Computed values

transition-state theory on PBEsol with r2SCAN+rVV10's prefactor run on single Cu adatom at an Al-substituted B-type step of Cu(111), with every second edge atom replaced by Al (remark: the same calculation in r2SCAN+rVV10 missed its lab check on barriers; the added element's arrangement is assumed) finished: step-edge diffusion hop rate per path along the lower side of the step at 25 °C = 690000 s⁻¹, step-edge diffusion hop rate per path along the lower side of the step at 100 °C = 1.4e+07 s⁻¹, step-edge diffusion hop rate per path along the lower side of the step at 250 °C = 4.6e+08 s⁻¹, step-edge diffusion hop rate per path along the lower side of the step at 400 °C = 3.1e+09 s⁻¹